{"compound": "Lu6WO12", "space_group": "R-3", "method": "HSE12", "calculated min. direct gap [eV]": 4.995}